Relaxed structures from a DFT study of one N2 molecule in amorphous Na2Si2O5

They can include metastable forms, forms that only their symmetry keeps from distorting, and reference structures, such as a clean host or a free molecule. Many lattices were held, and may come from another functional. Learned potentials proposed many of the starting structures, and made any amorphous part.

A cell of the film with one added N2 (2 N, 24 Na, 60 O and 24 Si atoms), relaxed in r2SCAN+rVV10:
110
Lattice="11.727 -0.1606 0.0429 -0.1636 11.0935 -0.3904 0.0427 -0.3998 11.1736" pbc="T T T"
O 5.474 1.404 0.038
O 4.35 8.545 0.161
Na 8.767 0.982 0.284
O 6.097 5.559 0.34
Na 0.384 10.502 0.323
Na 0.638 7.059 0.657
Na 9.461 7.704 0.899
N 0.035 2.704 0.998
O 6.876 8.336 0.987
N 10.955 1.783 1.136
Na 1.987 4.46 1.166
O 2.041 1.083 1.259
Na 7.805 4.217 1.322
O 2.752 6.74 1.481
Si 3.603 8.065 1.53
Si 5.781 1.63 1.709
O 5.785 3.208 1.907
O 11.317 8.651 1.85
Na 4.81 5.321 2.01
O 2.729 9.361 2.034
O 7.041 0.772 2.157
O 0.242 5.294 2.26
O 4.432 1.034 2.514
Si 2.826 1.389 2.578
O 4.828 7.901 2.624
Si 6.452 8.088 2.574
O 9.373 6.069 2.666
O 2.528 2.942 3.088
O 6.863 6.551 3.077
Si 10.866 5.662 3.281
Si 11.305 8.612 3.44
Na 8.8 -0.04 3.492
O 9.714 2.087 3.539
O 7.034 9.22 3.493
Si 2.353 9.959 3.488
Na 0.27 3.015 3.582
Na 1.977 6.35 3.706
O 2.205 0.45 3.804
Si 8.177 5.94 3.828
O 7.976 4.275 3.866
Na 5.734 -0.17 4.026
O 3.916 5.023 3.955
O 11.35 7.03 4.031
O 1.056 9.219 4.086
O 10.203 9.461 4.217
Na 5.896 3.462 4.319
Si 9.282 3.343 4.355
O 10.486 4.497 4.41
Si 3.168 3.712 4.466
O 3.608 9.741 4.48
Na 5.133 6.533 4.944
O 1.773 4.284 5.199
O 8.472 6.574 5.238
Na 8.333 8.856 5.207
O 4.008 2.658 5.286
Na -0.08 10.586 5.613
O 9.024 3.019 5.934
Si 4.121 9.524 6.02
O 5.327 10.673 6.069
Na 10.58 7.483 6.238
O 4.621 8.089 6.362
O 7.83 0.677 6.543
Si 1.133 4.655 6.666
Na 9.805 5.049 6.74
O 0.286 5.971 6.685
O 5.52 5.354 6.801
Na 3.973 1.364 7.006
Si 8.152 2.198 7.021
O 6.704 2.927 7.022
O 0.243 3.291 6.994
O 2.927 10.144 6.987
Si 6.703 10.715 6.99
O 7.442 9.351 7.198
Na 7.036 7.113 7.264
O 11.279 9.127 7.557
Si 5.835 4.12 7.711
O 0.03 0.739 7.827
O 2.326 4.749 7.849
Na 3.918 6.677 7.917
O 9.21 6.824 8.114
Si 0.461 2.24 8.207
O 4.513 3.305 8.312
O 8.978 2.154 8.385
O 2.1 2.231 8.47
Na 0.582 7.366 8.46
Si 11.506 10.353 8.549
Na 9.105 8.994 8.645
Si 2.679 9.706 8.583
O 6.369 0.37 8.777
Si 2.979 3.609 8.834
O 2.614 8.172 8.851
O 9.899 4.497 8.979
O 6.714 4.574 9.022
O 1.343 10.51 9.13
O 3.893 10.564 9.336
Si 9.694 6.065 9.436
O 11.348 2.501 9.557
Si 9.753 2.995 9.585
O 6.238 7.114 9.691
O 10.478 10.501 9.761
Si 5.585 -0.167 10.098
Si 6.871 5.66 10.232
O 10.912 6.698 10.244
O 6.275 9.662 10.263
O 3.025 3.737 10.4
Na 2.663 1.251 10.498
O 8.438 5.968 10.534
Na 5.285 3.256 10.773
Si 5.931 8.2 10.873
O 9.023 2.768 10.952

A cell of the film (24 Na, 60 O and 24 Si atoms), relaxed in r2SCAN+rVV10:
108
Lattice="11.727 -0.1606 0.0429 -0.1636 11.0935 -0.3904 0.0427 -0.3998 11.1736" pbc="T T T"
Si 5.983 8.56 -0.175
O 5.541 1.44 0.023
O 4.445 8.36 0.23
Na 0.074 10.581 0.406
O 6.345 5.502 0.515
Na 0.753 7.023 0.662
Na 9.597 7.559 0.969
O 6.961 8.421 1.139
Na 10.914 2.728 1.298
O 1.07 1.622 1.355
Na 2.101 4.573 1.419
Na 7.79 3.806 1.457
Si 3.679 8.097 1.648
Si 5.269 1.645 1.71
O 2.784 6.802 1.716
O 3.638 1.326 1.792
O 11.649 4.894 1.821
O 5.576 3.186 1.943
O 11.406 8.594 1.878
O 2.906 9.507 1.976
Na 4.898 5.38 2.084
O 6.173 0.62 2.496
Si 2.178 1.635 2.493
Si 6.514 8.223 2.735
O 9.434 6.106 2.768
O 4.892 8.007 2.766
Na 8.267 0.157 3.046
O 9.25 2.219 3.04
Si 10.942 5.449 3.108
O 2.269 3.068 3.266
O 6.947 6.708 3.264
Si 11.53 8.349 3.449
Si 2.363 10.069 3.386
O 1.868 0.432 3.589
O 7.079 9.381 3.636
O -0.001 6.865 3.777
Si 8.263 6 3.93
O 7.956 4.357 3.975
O 4.072 4.898 4.017
O 1.298 9.027 4.015
Si 9.243 3.286 4.19
Na 5.912 3.365 4.235
O 10.548 4.304 4.258
Na 2.326 6.618 4.358
O 10.483 9.011 4.438
Na 5.707 -0.02 4.481
Si 3.211 3.648 4.529
O 3.516 10.199 4.526
Na 5.261 6.443 5.024
O 4.053 2.454 5.174
Na 8.493 8.922 5.234
O 8.603 6.574 5.357
O 2.099 4.375 5.515
Na 0.177 10.423 5.622
O 9.073 2.727 5.739
O 3.927 7.933 5.932
Si 3.857 9.495 5.974
Na 10.696 7.417 6.198
O 5.249 10.354 6.306
O 7.651 0.62 6.571
Na 9.961 4.903 6.673
Si 1.253 4.647 6.85
O 0.377 5.943 6.78
Na 3.903 1.36 7.049
Si 8.175 2.124 6.955
O 5.6 5.444 6.992
O 6.836 3.036 7.05
O 0.362 3.269 7.111
O 2.789 10.16 7.054
Si 6.679 10.572 7.078
Na 7.317 6.967 7.32
O 7.529 9.268 7.275
O 11.384 9.061 7.598
O 0.178 0.678 7.829
Si 5.923 4.155 7.829
Na 3.834 6.658 7.81
O 2.334 4.757 8.143
O 9.364 6.685 8.119
O 9.06 2.069 8.315
Si 0.594 2.171 8.27
O 4.582 3.324 8.377
Na 0.697 7.356 8.499
O 2.215 2.187 8.606
Na 9.263 8.8 8.624
Si 11.549 10.315 8.559
Si 2.667 9.716 8.664
O 6.458 0.276 8.872
O 2.724 8.181 8.908
Si 3.067 3.579 9.015
O 10.031 4.387 8.987
O 6.794 4.525 9.168
O 1.323 10.459 9.285
Si 9.86 5.965 9.45
O 3.878 10.61 9.373
O 11.432 2.355 9.62
Si 9.858 2.891 9.554
O 10.414 10.49 9.673
O 6.461 7.087 9.852
Si 5.571 -0.19 10.168
O 11.068 6.636 10.231
Na 8.588 0.47 10.299
Si 7.053 5.611 10.373
O 6.243 9.64 10.361
O 3.14 3.661 10.583
O 8.637 5.871 10.576
Na 2.57 1.229 10.805
Na 5.376 3.299 10.847
O 9.146 2.578 10.926

A cell of the film with one added N2 (2 N, 24 Na, 60 O and 24 Si atoms), relaxed in r2SCAN+rVV10:
110
Lattice="11.9785 -0.1079 0.102 -0.11 11.6642 -0.7578 0.1004 -0.7561 10.7014" pbc="T T T"
O 2.884 7.899 -0.364
O 4.644 5.936 -0.338
Na 1.357 10.493 -0.29
Si 8.417 9.392 -0.169
O 9.942 9.941 -0.248
O 7.408 10.688 -0.079
Si 4.408 7.502 0.002
O 4.044 1.736 0.583
O 2.153 4.277 0.936
O 9.768 6.284 0.875
O 10.525 0.963 0.952
Na 4.346 4.006 1.005
O 8.185 8.495 1.145
Na 8.764 2.467 1.342
Na 0.332 2.744 1.323
Na 11.836 7.576 1.252
O 1.669 0.904 1.474
O 7.017 6.234 1.488
Si 8.519 6.905 1.608
O 4.747 7.684 1.594
O 0.538 9.805 1.696
Si 3.157 1.203 1.87
Na 6.269 9.667 1.965
Si 5.676 6.514 2.381
O 3.944 -0.11 2.529
Na 11.728 0.475 2.736
O 4.798 5.271 2.782
Na 10.697 4.927 2.87
O 3.383 2.37 3.041
O 8.319 3.885 3
Na 2.382 4.926 2.98
O 0.636 6.383 3.077
O 8.81 7.078 3.222
Si 0.877 9.983 3.215
Si 3.837 11.028 3.333
N 8.044 -0.169 3.439
N 8.916 0.509 3.568
O 11.932 2.832 3.614
Na 5.913 3.471 3.607
O 2.479 10.105 3.607
O 6.172 7.389 3.691
O 5.085 10.175 3.75
Na 3.895 8.237 4.084
O 0.264 8.794 4.177
Si 0.576 7.188 4.43
Si 7.661 7.153 4.421
O 0.298 -0.311 4.584
Si 8.348 4.184 4.563
Si 3.362 2.253 4.692
Na 10.073 8.759 4.909
Si 0.319 2.868 5.046
O 9.889 4.504 5.038
O 7.538 5.614 4.985
O 3.773 0.693 5.064
O 1.883 2.43 5.328
O 4.348 3.321 5.307
O 2 7.213 5.27
O 9.811 11.139 5.283
O 7.969 8.36 5.357
O 7.63 3.092 5.482
O 11.371 6.601 5.559
O 0.248 4.268 5.908
Si 11.398 0.013 6.005
O 11.413 1.655 6.022
Na 5.951 9.185 5.955
Na 5.478 5.431 6.115
Si 10.906 5.132 6.154
Na 2.701 10.933 6.192
O 3.726 8.834 6.366
Na 8.924 1.497 6.454
Na 5.861 2.298 6.666
Si 2.422 7.992 6.676
Na 8.615 9.88 6.83
O 10.604 8.961 7.114
O 0.339 -0.417 7.188
O 1.284 9.024 7.25
Na 3.024 3.896 7.283
O 6.151 7.281 7.302
Si 11.885 9.774 7.446
Na 8.213 4.209 7.557
O 10.267 5.196 7.597
O 2.548 6.813 7.79
O 5.208 4.102 7.92
O 6.647 10.351 8.06
O 7.632 2.018 8.203
Na 4.588 9.476 8.427
Na 10.496 7.248 8.501
Si 6.73 7.105 8.734
O 5.172 1.219 8.881
Na 0.82 0.948 9.032
O 11.767 10.457 8.974
O 3.045 -0.373 9.195
O 2.123 4.789 9.239
O 7.05 5.53 9.152
O 8.165 7.831 9.16
O 2.817 2.292 9.33
Si 5.802 4.469 9.325
Si 1.916 6.408 9.255
Si 6.635 1.777 9.394
O 9.213 -0.685 9.589
O 0.444 6.853 9.598
Si 3.751 0.964 9.664
Na 10.996 4.657 9.694
Si 10.377 10.706 9.844
O 0.306 2.938 9.913
O 5.592 7.648 9.874
Si 7.61 -0.758 10.015
Si 1.816 3.421 10.125
O 6.303 3.173 10.215
O 7.208 0.745 10.56

A cell of the film with one added N2 (2 N, 24 Na, 60 O and 24 Si atoms), relaxed in r2SCAN+rVV10:
110
Lattice="11.9785 -0.1079 0.102 -0.11 11.6642 -0.7578 0.1004 -0.7561 10.7014" pbc="T T T"
O 2.863 7.898 -0.373
Na 1.333 10.455 -0.29
O 9.92 9.945 -0.233
Si 8.387 9.407 -0.115
O 7.412 10.715 -0.081
Si 4.391 7.497 -0.013
O 4.025 1.72 0.557
O 2.143 4.271 0.928
O 9.774 6.296 0.863
O 10.498 0.962 0.956
Na 4.339 3.98 0.999
O 8.219 8.53 1.228
Na 8.752 2.531 1.301
Na 0.331 2.741 1.323
Na 11.838 7.579 1.252
O 1.649 0.893 1.438
O 7.022 6.254 1.45
Si 8.526 6.907 1.604
O 4.716 7.657 1.575
O 0.548 9.799 1.704
Si 3.135 1.191 1.847
Si 5.668 6.511 2.333
O 3.916 -0.116 2.509
Na 11.728 0.45 2.724
O 4.814 5.255 2.747
Na 10.712 4.923 2.879
N 6.763 1.28 3.037
O 3.346 2.365 3.015
O 8.343 3.954 3.006
Na 2.403 4.921 2.968
Na 7.082 9.592 3.05
O 0.653 6.378 3.071
N 7.317 0.34 3.246
O 8.811 7.04 3.227
Si 0.909 9.977 3.216
Si 3.867 11.019 3.303
O 11.922 2.831 3.612
Na 5.91 3.517 3.609
O 2.514 10.087 3.603
O 6.171 7.346 3.673
O 5.121 10.193 3.764
Na 3.932 8.242 4.075
O 0.285 8.79 4.179
Si 7.654 7.146 4.415
Si 0.602 7.183 4.424
O 0.344 -0.309 4.587
Si 8.367 4.209 4.575
Si 3.353 2.243 4.664
Na 10.102 8.715 4.915
O 3.8 0.693 5.031
Si 0.318 2.854 5.042
O 9.912 4.487 5.059
O 7.591 5.65 5.06
O 7.91 8.501 5.172
O 9.79 11.127 5.159
O 1.875 2.391 5.317
O 4.321 3.332 5.274
O 2.027 7.215 5.26
O 7.618 3.118 5.468
O 11.396 6.591 5.554
O 0.269 4.251 5.918
Si 11.381 0.003 5.967
O 11.391 1.646 6.005
Na 5.483 5.43 6.115
Na 5.936 9.183 6.104
Si 10.933 5.126 6.166
Na 2.686 10.931 6.156
Na 8.912 1.5 6.404
O 3.731 8.83 6.409
Na 5.834 2.322 6.646
Si 2.415 7.992 6.678
Na 8.61 9.923 6.781
O 10.565 8.946 7.108
O 0.267 -0.423 7.186
O 1.255 9.023 7.214
Na 2.979 3.915 7.252
O 6.291 7.255 7.256
Si 11.849 9.761 7.441
Na 8.221 4.213 7.564
O 10.287 5.204 7.605
O 2.516 6.806 7.784
O 5.166 4.107 7.902
O 6.645 10.333 8.055
O 7.608 2.009 8.162
Na 10.457 7.253 8.54
Na 4.546 9.524 8.511
Si 6.744 7.078 8.735
O 5.154 1.201 8.852
Na 0.814 0.922 9.048
O 11.746 10.433 8.974
O 7.035 5.497 9.143
O 3.014 -0.364 9.162
O 2.085 4.79 9.233
O 8.155 7.793 9.24
O 2.808 2.3 9.314
Si 5.769 4.457 9.309
Si 1.894 6.41 9.255
Si 6.617 1.764 9.361
O 9.214 -0.685 9.567
Si 3.731 0.964 9.64
O 0.426 6.87 9.6
Na 11.019 4.664 9.696
O 5.547 7.614 9.797
Si 10.357 10.701 9.847
O 0.294 2.921 9.912
Si 7.612 -0.763 10.005
Si 1.802 3.415 10.118
O 6.274 3.155 10.186
O 4.72 5.168 10.351
O 7.205 0.746 10.527

A cell of the film with one added N2 (2 N, 24 Na, 60 O and 24 Si atoms), relaxed in r2SCAN+rVV10:
110
Lattice="11.9785 -0.1079 0.102 -0.11 11.6642 -0.7578 0.1004 -0.7561 10.7014" pbc="T T T"
O 9.963 9.953 -0.312
Na 1.275 10.41 -0.279
Si 4.544 7.557 -0.171
Si 8.448 9.375 -0.245
O 7.421 10.654 -0.113
O 4.003 1.776 0.584
O 9.903 6.293 0.874
O 10.475 0.966 0.971
Na 4.245 4.097 1.011
O 2.046 4.3 0.951
O 8.264 8.486 1.078
Na 0.226 2.709 1.259
Na 11.762 7.651 1.319
O 1.616 0.915 1.404
Na 8.705 2.423 1.377
O 7.2 6.176 1.44
O 5.055 7.767 1.362
Si 8.648 6.926 1.576
Si 3.088 1.227 1.849
O 0.475 9.876 1.759
N 2.538 7.9 2.059
Na 6.421 9.625 2.116
Si 5.832 6.562 2.245
N 2.569 6.827 2.359
O 3.859 -0.084 2.524
Na 11.726 0.413 2.699
O 4.95 5.342 2.676
Na 10.605 4.889 2.867
O 3.276 2.393 3.026
O 8.418 3.838 3.067
Na 1.87 4.628 3.067
O 0.326 6.357 3.248
O 8.925 7.167 3.184
Si 0.858 10.041 3.271
Si 3.811 11.067 3.327
O 0.054 3.039 3.524
Na 5.984 3.557 3.539
O 6.284 7.507 3.528
O 2.452 10.177 3.687
O 5.07 10.218 3.723
Na 4.021 8.247 4.196
O 0.226 8.85 4.218
Si 7.723 7.259 4.338
Si 0.475 7.241 4.539
O 0.3 -0.228 4.602
Si 8.383 4.265 4.603
Si 3.376 2.298 4.673
Na 10.05 8.947 4.824
O 7.583 5.717 4.865
O 3.794 0.745 5.052
Si 0.356 2.94 5.075
O 9.916 4.586 5.108
O 4.402 3.36 5.221
O 1.974 7.297 5.243
O 7.981 8.502 5.247
O 1.922 2.509 5.375
O 7.608 3.251 5.566
O 11.386 6.699 5.804
O 0.289 4.341 5.936
O 9.901 -0.414 5.983
Si 11.384 0.108 6.002
O 11.411 1.748 6.018
Na 5.637 5.28 6.041
Na 5.988 9.187 6.055
Si 10.931 5.176 6.245
Na 2.695 10.97 6.176
Na 8.851 1.53 6.368
O 3.738 8.842 6.432
Na 5.835 2.292 6.646
Si 2.396 8.031 6.668
Na 8.612 9.99 6.777
O 6.363 7.168 7.094
O 10.58 9.066 7.079
O 0.315 -0.331 7.184
Na 2.982 4.032 7.247
O 1.27 9.091 7.228
Si 11.872 9.852 7.428
Na 8.321 4.112 7.666
O 10.303 5.169 7.694
O 2.457 6.802 7.732
O 5.182 4.076 7.882
O 6.639 10.34 8.046
O 7.615 1.95 8.184
Na 10.594 7.297 8.425
Na 4.528 9.603 8.485
Si 6.836 7.061 8.568
O 5.149 1.216 8.878
Na 0.868 0.96 9.034
O 11.759 10.522 8.961
O 7.081 5.494 9.075
O 8.237 7.804 9.08
O 2.992 -0.292 9.169
O 2.831 2.379 9.344
Si 5.815 4.453 9.265
O 2.068 4.861 9.286
Si 1.938 6.487 9.258
Si 6.616 1.756 9.385
O 9.197 -0.647 9.574
O 5.646 7.664 9.591
Si 3.722 1.022 9.664
Na 11.058 4.706 9.743
O 0.517 7.025 9.681
Si 10.361 10.738 9.823
O 0.285 2.938 9.86
Si 7.599 -0.765 10.003
Si 1.773 3.457 10.122
O 6.307 3.171 10.18
O 3.119 7.236 10.198
O 4.768 5.206 10.279
O 7.168 0.724 10.564

A cell of the film with one added N2 (2 N, 24 Na, 60 O and 24 Si atoms), relaxed in r2SCAN+rVV10:
110
Lattice="11.9785 -0.1079 0.102 -0.11 11.6642 -0.7578 0.1004 -0.7561 10.7014" pbc="T T T"
N 4.383 10.723 -0.584
O 4.71 5.797 -0.269
O 3.026 7.821 -0.218
O 10.022 10.026 -0.176
Na 0.943 10.324 -0.222
Si 8.564 9.327 -0.064
O 7.438 10.527 -0.065
Si 4.525 7.357 0.105
O 3.764 1.773 0.585
O 10.418 1.071 0.924
Na 4.164 3.996 1.049
O 1.986 4.601 0.963
O 9.866 6.225 1.07
Na 0.279 2.782 1.232
Na 0.099 7.425 1.242
Na 8.579 2.477 1.327
O 8.355 8.488 1.294
O 1.473 0.856 1.591
O 7.117 6.229 1.612
O 4.815 7.563 1.698
Si 8.619 6.893 1.772
O 0.61 9.538 1.788
Na 6.199 9.616 1.79
Si 2.962 1.213 1.914
Si 5.75 6.407 2.49
O 3.818 -0.047 2.567
Na 11.53 0.63 2.804
O 4.888 5.134 2.818
Na 10.726 4.877 2.981
O 3.227 2.394 3.084
O 8.316 3.846 3.066
Na 2.301 4.818 3.086
O 0.65 6.333 3.256
Si 0.846 9.907 3.28
Si 3.792 11.052 3.339
O 8.843 7.063 3.393
O 11.965 2.889 3.609
O 5.067 10.174 3.616
Na 5.899 3.342 3.67
O 2.431 10.175 3.715
O 0.035 11.27 3.745
O 6.16 7.279 3.828
Na 3.867 8.216 4.018
O 0.268 8.766 4.333
Si 8.331 4.125 4.63
Si 7.653 7.108 4.56
Si 0.566 7.158 4.593
Si 3.277 2.239 4.738
Na 10.022 8.726 4.903
O 3.849 0.72 5.088
Si 0.269 2.823 5.053
O 9.875 4.389 5.141
O 7.583 5.564 5.103
O 9.674 11.083 5.206
O 1.787 2.258 5.377
O 4.215 3.347 5.367
O 1.988 7.193 5.438
O 7.546 3.038 5.508
O 7.899 8.353 5.462
O 11.353 6.527 5.702
Na 5.972 9.529 5.663
Si 11.258 -0.036 5.919
O 11.254 1.61 5.901
O 0.231 4.178 5.988
Na 5.539 5.334 6.161
O 3.773 8.936 6.25
Na 2.642 11.043 6.181
Si 10.887 5.04 6.253
Na 8.76 1.372 6.422
Na 5.763 2.223 6.696
Si 2.47 8.144 6.701
Na 8.631 9.827 6.872
O 0.212 -0.379 7.106
O 10.635 8.955 7.123
O 1.324 9.183 7.222
Na 3.121 3.952 7.408
Si 11.871 9.851 7.433
O 6.407 6.971 7.491
Na 8.144 4.079 7.569
O 10.236 5.105 7.693
O 2.779 7.129 7.942
O 5.358 4.034 7.988
O 6.644 10.159 8.044
Na 5.015 8.612 8.065
O 7.515 1.815 8.232
Na 10.64 7.217 8.452
Na 0.586 1.164 8.772
O 5.027 1.122 8.924
Si 6.979 6.834 8.933
O 11.695 10.587 8.929
O 2.571 0.114 9
O 2.017 5.006 9.178
Si 2.015 6.629 9.319
O 8.386 7.617 9.338
Si 7.438 10.738 9.27
Si 6.518 1.587 9.433
O 2.971 2.686 9.443
Si 5.894 4.304 9.44
O 7.238 5.267 9.386
O 9.141 -0.734 9.6
Si 3.544 1.152 9.646
O 0.599 7.236 9.646
Na 10.758 4.558 9.808
N 3.436 9.729 9.821
Si 10.33 10.785 9.836
O 0.32 3.048 9.853
O 5.804 7.422 10.015
Si 1.775 3.658 10.124
O 6.277 2.967 10.316
O 7.056 0.535 10.593

A cell of the film (24 Na, 60 O and 24 Si atoms), relaxed in r2SCAN+rVV10:
108
Lattice="11.9785 -0.1079 0.102 -0.11 11.6642 -0.7578 0.1004 -0.7561 10.7014" pbc="T T T"
O 2.853 7.89 -0.362
Na 1.335 10.453 -0.295
O 9.928 9.936 -0.231
Si 8.39 9.416 -0.095
Si 4.379 7.486 0
O 7.429 10.737 -0.04
O 4.031 1.724 0.549
O 2.146 4.275 0.919
O 9.775 6.315 0.862
O 10.512 0.949 0.963
Na 4.342 3.978 0.987
Na 11.839 7.58 1.248
Na 0.331 2.741 1.313
O 8.224 8.547 1.253
O 1.657 0.894 1.426
Na 8.749 2.45 1.382
O 7.025 6.265 1.446
Si 8.526 6.918 1.609
O 4.693 7.62 1.593
O 0.553 9.802 1.699
Si 3.143 1.191 1.837
Si 5.673 6.49 2.341
O 3.923 -0.113 2.5
Na 11.755 0.449 2.721
O 4.851 5.211 2.753
Na 10.705 4.926 2.871
O 3.355 2.364 3.008
O 8.298 3.938 3.016
Na 2.429 4.929 2.957
O 0.66 6.372 3.065
Na 7.111 9.681 3.053
O 8.811 7.034 3.233
Si 0.921 9.972 3.211
Si 3.875 11.024 3.294
O 11.902 2.822 3.599
Na 5.931 3.425 3.598
O 2.53 10.075 3.586
O 6.163 7.338 3.677
O 5.138 10.216 3.76
Na 3.949 8.251 4.074
O 0.293 8.787 4.171
Si 0.604 7.178 4.417
Si 7.648 7.156 4.415
O 0.363 -0.312 4.589
Si 8.347 4.218 4.582
Si 3.346 2.243 4.658
Na 10.105 8.709 4.913
O 3.774 0.689 5.026
Si 0.305 2.857 5.028
O 9.899 4.487 5.047
O 7.596 5.667 5.077
O 9.789 11.125 5.132
O 7.903 8.522 5.158
O 1.866 2.407 5.299
O 4.324 3.319 5.274
O 2.024 7.205 5.262
O 7.602 3.129 5.482
O 11.385 6.594 5.536
O 0.252 4.254 5.903
Si 11.381 0.001 5.956
O 11.389 1.643 5.994
Na 5.49 5.433 6.11
Na 5.934 9.187 6.108
Na 2.678 10.929 6.15
Si 10.92 5.132 6.154
Na 8.91 1.506 6.393
O 3.727 8.833 6.398
Na 5.832 2.32 6.655
Si 2.413 7.994 6.673
Na 8.606 9.93 6.783
O 10.556 8.942 7.109
O 0.251 -0.423 7.185
Na 2.986 3.916 7.244
O 1.25 9.025 7.201
O 6.283 7.275 7.273
Si 11.842 9.758 7.436
Na 8.218 4.217 7.572
O 10.278 5.215 7.595
O 2.522 6.819 7.79
O 5.171 4.112 7.897
O 6.646 10.326 8.087
O 7.618 2.004 8.164
Na 4.543 9.52 8.514
Na 10.445 7.256 8.56
O 5.164 1.202 8.85
Si 6.733 7.09 8.753
Na 0.814 0.918 9.048
O 11.747 10.425 8.972
O 7.029 5.507 9.148
O 3.018 -0.36 9.154
O 2.083 4.79 9.222
O 2.813 2.302 9.306
Si 5.769 4.461 9.306
Si 1.891 6.411 9.253
O 8.141 7.807 9.264
Si 6.626 1.766 9.364
O 9.214 -0.688 9.579
Si 3.737 0.967 9.632
O 0.422 6.87 9.593
Na 11.01 4.661 9.687
O 5.536 7.614 9.821
O 0.297 2.922 9.904
Si 10.363 10.692 9.851
Si 7.615 -0.759 10.03
Si 1.804 3.416 10.109
O 6.279 3.159 10.181
O 4.712 5.161 10.348
O 7.21 0.755 10.538

A cell of the film with one added N2 (2 N, 24 Na, 60 O and 24 Si atoms), relaxed in r2SCAN+rVV10:
110
Lattice="11.2105 -0.1747 -0.1091 -0.1745 11.1245 -0.1094 -0.1014 -0.1019 11.551" pbc="T T T"
Si 7.409 4.885 -0.014
O 6.481 6.332 0.077
Na 9.245 8.071 0.28
Na 0.561 1.412 0.398
Si 2.068 4.442 0.641
O 1.419 10.321 0.603
Na 5.991 2.651 0.716
Na 9.862 3.554 1.074
O 5.949 8.678 1.273
O 1.269 3.319 1.421
O 7.634 4.188 1.395
O 8.559 0.144 1.46
Si 6.316 7.084 1.496
O 2.765 5.508 1.714
Na 3.303 1.592 1.892
O 10.917 8.485 1.855
Si 0.54 9.992 1.973
O 5.246 0.069 2.075
Na 0.686 6.665 2.119
O 11.091 0.064 2.227
O 7.795 7.086 2.196
O 5.206 6.354 2.409
Si 5.436 9.739 2.448
O 4.692 3.707 2.508
Si 4.103 5.162 2.624
Si 9.577 0.589 2.651
O 9.698 2.122 2.999
O 4.136 8.916 3.018
O 1.68 10.002 3.151
Na 8.239 3.831 3.498
O 9.956 6.083 3.463
Na 5.409 1.807 3.565
Na 0.756 2.983 3.642
Si 8.453 6.788 3.67
O 6.513 9.727 3.675
Si 2.799 9.086 3.842
O 8.942 10.9 3.924
O 2.843 1.97 4.109
O 2.081 7.63 4.068
O 3.632 5.481 4.22
O 8.719 8.312 4.253
Na 10.979 8.279 4.347
O 1.002 5.358 4.539
Si 7.918 9.727 4.48
O 7.615 5.89 4.66
Na 5.777 4.731 4.869
Si 10.6 5.392 4.912
Si 2.336 6.208 4.856
O 6.94 2.695 5.056
O 10.009 3.953 5.171
Na 9.074 1.962 5.271
O 3.173 9.743 5.281
Si 3.186 1.869 5.628
O 4.782 1.423 5.915
O 10.449 6.547 5.993
O 7.681 9.928 6.03
N 5.575 6.877 6.125
N 5.477 7.983 6.076
O 0.558 9.7 6.11
Si 2.006 10.266 6.316
Na 5.433 10.425 6.279
O 2.248 0.781 6.44
Si 6.194 2.243 6.393
O 2.544 6.574 6.429
O 3.013 3.275 6.505
Na 9.848 10.544 6.542
Na 8.561 4.76 6.773
Na 8.446 7.715 6.857
O 5.55 3.645 7.067
O 6.983 1.424 7.491
Si 4.048 3.662 7.698
Na -0.011 8.004 7.726
O 2.574 9.868 7.791
Si 2.938 6.476 7.997
O 3.869 5.183 8.22
O 9.417 9.117 8.318
Na 7.382 10.433 8.364
O 8.023 6.264 8.528
O 3.845 7.712 8.504
O 10.44 0.469 8.639
Na 1.475 0.655 8.591
O 5.117 10.084 8.634
O 9.626 4.167 8.794
Si 3.747 9.338 8.786
O 3.892 2.646 8.922
O 1.608 6.365 8.897
Na 5.932 5.832 9.293
Si 10.14 10.168 9.26
Na 5.662 1.289 9.381
Na 8.146 2.489 9.387
Si 9.153 5.557 9.412
Na 10.905 2.55 9.487
O 10.476 6.604 9.677
O 0.509 9.803 9.664
O 1.692 1.966 10.234
Si 0.76 6.495 10.291
O 3.083 9.54 10.287
Si 3.193 2.434 10.441
O 6.615 3.892 10.406
O 7.309 0.433 10.601
Si 1.551 9.351 10.806
O 9.461 10.229 10.774
O 8.761 5.422 11.032
O 1.33 7.771 11.129
O 4.181 1.469 11.227
O 9.574 1.744 11.244
O 3.148 3.932 11.156
O 0.868 5.265 11.335
Na 5.154 10.605 11.254
Si 8.692 0.417 11.396
